First-principles data

At the PBEsol level, the band of the bend of OH bonded to Si (mixed with the antisymmetric Si-O stretch of O bonded to two Si; the higher in wavenumber of 2 such; one mode per cell) at the reacting site after the step O-SiMe3* + SiH(NMe2)3 → O-SiH(NMe2)2* + SiMe3(NMe2) (earlier: SiMe3(NMe2) binds at O-H and loses NMe2 as HNMe2) on α-cristobalite SiO2(101) with 4.9 single silanols per nm² (1.6 nm² cell) (remark: not checked against measurements; the product may have lower forms) shows an infrared intensity (per cell, field normal to the surface) of 5.7 km/mol.